First-principles data

V$_{3}$MoB$_{4}$ in Pmm2, no. 25 by r²SCAN -> V 3d projected DOS at the Fermi level (states/eV per V atom) 0.74, Mo 4d projected DOS at the Fermi level (states/eV per Mo atom) 0.53, B 2p projected DOS at the Fermi level (states/eV per B atom) 0.055
Ca$_{2}$CuAuSb$_{2}$ in Pm, no. 6 by r²SCAN -> Ca 3d projected DOS at the Fermi level (states/eV per Ca atom) 0.026, Cu 3d projected DOS at the Fermi level (states/eV per Cu atom) 0.007, Au 5d projected DOS at the Fermi level (states/eV per Au atom) 0.006, Sb 5s projected DOS at the Fermi level (states/eV per Sb atom) 0.00, Sb 5p projected DOS at the Fermi level (states/eV per Sb atom) 0.029
Y$_{8}$PdS$_{3}$ in P6$_{3}$mc, no. 186 by r2SCAN+rVV10 -> Y 4d projected DOS at the Fermi level (states/eV per Y atom) 0.75, Pd 4d projected DOS at the Fermi level (states/eV per Pd atom) 0.11, S 3p projected DOS at the Fermi level (states/eV per S atom) 0.051
SrPdCuSb$_{2}$ in I-4m2, no. 119 by r²SCAN -> Sr 4d projected DOS at the Fermi level (states/eV per Sr atom) 0.18, Pd 4d projected DOS at the Fermi level (states/eV per Pd atom) 0.22, Cu 3d projected DOS at the Fermi level (states/eV per Cu atom) 0.087, Sb 5s projected DOS at the Fermi level (states/eV per Sb atom) 0.024, Sb 5p projected DOS at the Fermi level (states/eV per Sb atom) 0.32
Ca$_{2}$TaPt$_{3}$Si$_{4}$ in P-4m2, no. 115 by r²SCAN -> Ca 3d projected DOS at the Fermi level (states/eV per Ca atom) 0.26, Ta 5d projected DOS at the Fermi level (states/eV per Ta atom) 0.89, Pt 5d projected DOS at the Fermi level (states/eV per Pt atom) 0.26, Si 3p projected DOS at the Fermi level (states/eV per Si atom) 0.31
HfRh6In5 in Cmmm by r²SCAN -> Hf 5d projected DOS at the Fermi level (states/eV per Hf atom) 0.25, Rh 4d projected DOS at the Fermi level (states/eV per Rh atom) 0.34, In 5s projected DOS at the Fermi level (states/eV per In atom) 0.025, In 5p projected DOS at the Fermi level (states/eV per In atom) 0.17
WMoCr in I4mm by r²SCAN -> W 5d projected DOS at the Fermi level (states/eV per W atom) 0.36, Mo 4d projected DOS at the Fermi level (states/eV per Mo atom) 0.43, Cr 3d projected DOS at the Fermi level (states/eV per Cr atom) 0.55
Zr$_{3}$Pt in Pm-3n, no. 223 by r²SCAN -> Zr 4d projected DOS at the Fermi level (states/eV per Zr atom) 1.28, Pt 5d projected DOS at the Fermi level (states/eV per Pt atom) 0.25
SrZn$_{7}$Al$_{5}$ in Imm2, no. 44 by r²SCAN -> Sr 4d projected DOS at the Fermi level (states/eV per Sr atom) 0.31, Zn 3d projected DOS at the Fermi level (states/eV per Zn atom) 0.010, Al 3p projected DOS at the Fermi level (states/eV per Al atom) 0.24
Pr$_{3}$Ru$_{2}$Ge$_{2}$ in Pbcm, no. 57 by r²SCAN -> Pr 5d projected DOS at the Fermi level (states/eV per Pr atom) 0.32, Ru 4d projected DOS at the Fermi level (states/eV per Ru atom) 0.41, Ge 4s projected DOS at the Fermi level (states/eV per Ge atom) 0.016, Ge 4p projected DOS at the Fermi level (states/eV per Ge atom) 0.23
TiIrCu in Cmcm, no. 63 by r²SCAN -> Ti 3d projected DOS at the Fermi level (states/eV per Ti atom) 1.26, Ir 5d projected DOS at the Fermi level (states/eV per Ir atom) 0.24, Cu 3d projected DOS at the Fermi level (states/eV per Cu atom) 0.22
ZrPd$_{2}$Au$_{2}$ in C2/m, no. 12 by r²SCAN -> Zr 4d projected DOS at the Fermi level (states/eV per Zr atom) 0.86, Pd 4d projected DOS at the Fermi level (states/eV per Pd atom) 0.18, Au 5d projected DOS at the Fermi level (states/eV per Au atom) 0.071
Sr$_{2}$MgRh$_{3}$As$_{4}$ in P-4m2, no. 115 by r²SCAN -> Sr 4d projected DOS at the Fermi level (states/eV per Sr atom) 0.27, Rh 4d projected DOS at the Fermi level (states/eV per Rh atom) 0.74, As 4s projected DOS at the Fermi level (states/eV per As atom) 0.056, As 4p projected DOS at the Fermi level (states/eV per As atom) 0.36
BaIn7Sn5 in Imm2 by r²SCAN -> Ba 5d projected DOS at the Fermi level (states/eV per Ba atom) 0.39, In 5s projected DOS at the Fermi level (states/eV per In atom) 0.13, In 5p projected DOS at the Fermi level (states/eV per In atom) 0.28, Sn 5s projected DOS at the Fermi level (states/eV per Sn atom) 0.094, Sn 5p projected DOS at the Fermi level (states/eV per Sn atom) 0.38
ScMn$_{11}$B in P1, no. 1 by r²SCAN -> Sc 3d projected DOS at the Fermi level (states/eV per Sc atom) 0.74, Mn 3d projected DOS at the Fermi level (states/eV per Mn atom) 0.45, B 2p projected DOS at the Fermi level (states/eV per B atom) 0.21
La$_{8}$Co$_{3}$Ru in Cm, no. 8 by r²SCAN -> La 5d projected DOS at the Fermi level (states/eV per La atom) 0.78, La 4f projected DOS at the Fermi level (states/eV per La atom) 0.070, Co 3d projected DOS at the Fermi level (states/eV per Co atom) 0.23, Ru 4d projected DOS at the Fermi level (states/eV per Ru atom) 0.17
Sc5Ir4Sn in P4/mmm by r²SCAN -> Sc 3d projected DOS at the Fermi level (states/eV per Sc atom) 0.21, Ir 5d projected DOS at the Fermi level (states/eV per Ir atom) 0.11, Sn 5s projected DOS at the Fermi level (states/eV per Sn atom) 0.037, Sn 5p projected DOS at the Fermi level (states/eV per Sn atom) 0.23
SmPtP in P-6m2, no. 187 by r²SCAN -> Sm 5d projected DOS at the Fermi level (states/eV per Sm atom) 0.70, Pt 5d projected DOS at the Fermi level (states/eV per Pt atom) 0.18, P 3p projected DOS at the Fermi level (states/eV per P atom) 0.19
PtZn5 in P-62m by r²SCAN -> Pt 5d projected DOS at the Fermi level (states/eV per Pt atom) 0.17, Zn 3d projected DOS at the Fermi level (states/eV per Zn atom) 0.007
DyVB$_{4}$ in Pbam, no. 55 by r²SCAN -> Dy 5d projected DOS at the Fermi level (states/eV per Dy atom) 0.18, V 3d projected DOS at the Fermi level (states/eV per V atom) 0.60, B 2p projected DOS at the Fermi level (states/eV per B atom) 0.052
LaPt$_{2}$Cu in R-3m, no. 166 by r²SCAN -> La 5d projected DOS at the Fermi level (states/eV per La atom) 0.55, La 4f projected DOS at the Fermi level (states/eV per La atom) 0.068, Pt 5d projected DOS at the Fermi level (states/eV per Pt atom) 0.19, Cu 3d projected DOS at the Fermi level (states/eV per Cu atom) 0.12
HfNiSi$_{3}$ in Cmmm, no. 65 by r²SCAN -> Hf 5d projected DOS at the Fermi level (states/eV per Hf atom) 0.34, Ni 3d projected DOS at the Fermi level (states/eV per Ni atom) 0.11, Si 3p projected DOS at the Fermi level (states/eV per Si atom) 0.099
ZrCo$_{8}$Zn$_{3}$ in P3m1, no. 156 by r²SCAN -> Zr 4d projected DOS at the Fermi level (states/eV per Zr atom) 0.55, Co 3d projected DOS at the Fermi level (states/eV per Co atom) 0.98, Zn 3d projected DOS at the Fermi level (states/eV per Zn atom) 0.014
Rh2Bi3 in R-3c by r²SCAN -> Rh 4d projected DOS at the Fermi level (states/eV per Rh atom) 0.75, Bi 6s projected DOS at the Fermi level (states/eV per Bi atom) 0.057, Bi 6p projected DOS at the Fermi level (states/eV per Bi atom) 0.49
Pd$_{5}$Pt$_{2}$ in C2/m, no. 12 by r²SCAN -> Pd 4d projected DOS at the Fermi level (states/eV per Pd atom) 1.29, Pt 5d projected DOS at the Fermi level (states/eV per Pt atom) 1.46
NbNiSi in Pnma, no. 62 by r²SCAN -> Nb 4d projected DOS at the Fermi level (states/eV per Nb atom) 0.86, Ni 3d projected DOS at the Fermi level (states/eV per Ni atom) 0.69, Si 3p projected DOS at the Fermi level (states/eV per Si atom) 0.18
C14 HfFe$_{2}$ by r²SCAN -> Hf 5d projected DOS at the Fermi level (states/eV per Hf atom) 0.47, Fe 3d projected DOS at the Fermi level (states/eV per Fe atom) 0.40
Sc4PdPt2Zn in R-3m by r²SCAN -> Sc 3d projected DOS at the Fermi level (states/eV per Sc atom) 0.65, Pd 4d projected DOS at the Fermi level (states/eV per Pd atom) 0.30, Pt 5d projected DOS at the Fermi level (states/eV per Pt atom) 0.24, Zn 3d projected DOS at the Fermi level (states/eV per Zn atom) 0.010
La$_{2}$Y$_{3}$S$_{4}$ in C2/m, no. 12 by r²SCAN -> La 5d projected DOS at the Fermi level (states/eV per La atom) 0.91, La 4f projected DOS at the Fermi level (states/eV per La atom) 0.15, Y 4d projected DOS at the Fermi level (states/eV per Y atom) 0.65, S 3p projected DOS at the Fermi level (states/eV per S atom) 0.077
Sc$_{2}$Hf$_{3}$TaN$_{6}$ in C2/m, no. 12 by r²SCAN -> Sc 3d projected DOS at the Fermi level (states/eV per Sc atom) 0.28, Hf 5d projected DOS at the Fermi level (states/eV per Hf atom) 0.29, Ta 5d projected DOS at the Fermi level (states/eV per Ta atom) 0.94, N 2p projected DOS at the Fermi level (states/eV per N atom) 0.090
NiPdGaAl in F-43m, no. 216 by r²SCAN -> Ni 3d projected DOS at the Fermi level (states/eV per Ni atom) 0.50, Pd 4d projected DOS at the Fermi level (states/eV per Pd atom) 0.21, Ga 4s projected DOS at the Fermi level (states/eV per Ga atom) 0.060, Ga 4p projected DOS at the Fermi level (states/eV per Ga atom) 0.28, Al 3p projected DOS at the Fermi level (states/eV per Al atom) 0.24
La$_{2}$MnFeSi$_{4}$ in Amm2, no. 38 by r²SCAN -> La 5d projected DOS at the Fermi level (states/eV per La atom) 0.33, La 4f projected DOS at the Fermi level (states/eV per La atom) 0.084, Mn 3d projected DOS at the Fermi level (states/eV per Mn atom) 0.66, Fe 3d projected DOS at the Fermi level (states/eV per Fe atom) 0.85, Si 3p projected DOS at the Fermi level (states/eV per Si atom) 0.14